DFT results

Compound; Space group; System; Functional; Remark; Result
the reaction Ru(cyclo[C(CH2CH2)CHCHCHCHCH])(CH2CHCHCH2)* → Ru(CH2CHCHCH2)* + cyclo[C(CH2CH2)CHCHCHCHCH]* on Ru(10-15); -; -; harmonic transition-state theory on optB88-vdW//rev-vdW-DF2; "the same calculation in rev-vdW-DF2 missed its lab check on barriers; a bond is so stretched that an adsorbate may be little more than its pieces; the barrier may be too low, as DFT didn't follow the whole path"; "lg(k_fwd/s⁻¹) at 200 °C 9.8; lg(k_fwd/s⁻¹) at 300 °C 10.3; lg(k_fwd/s⁻¹) at 400 °C 10.7"
isolated neutral Ar–Cu diatomic system; -; lowest electronic state located, positive if the negative end points away from Cu; scalar-relativistic r2SCAN; -; "dipole at 0.5 Å internuclear separation -3.39 D; dipole at 0.6 Å internuclear separation -4.23 D; dipole at 0.7 Å internuclear separation -0.16 D; dipole at 0.8 Å internuclear separation -0.81 D; dipole at 0.9 Å internuclear separation -0.85 D; dipole at 1 Å internuclear separation -1.03 D"
hexagonal gallium mononitride; -; Mg atom occupying a Ga lattice site paired with a F atom occupying a N lattice site, charge +1, atom: N with 3 Ga at 1.91 to 1.92 Å and 1 Mg at 1.99 Å, 2.0 Å from the defect; HSE06 ΔSCF on r2SCAN geometries; such values missed their lab check; ΔBE(N 1s) vs. defect-free bulk -0.30 eV
hafnium zirconate; Pc; F atom occupying an O lattice site, alloy with ordered site occupancies, energetically preferred defect structure taken separately for each charge; DFT-HSE06; not checked against measurements; "ΔV_rel (q = +1, EF = EV) 0.7 Å³; V_rel (q = +1, EF = CBM) 2.5 Å³; strain derivative of the defect formation energy, dE_f/dε, for biaxial tension in the (001) plane, q = +1, EF at the VBM -12 meV/%; dE_f/dε (uniaxial stress ∥ [100], tensile ε > 0, q = +1, EF = E_VBM) -25 meV/%"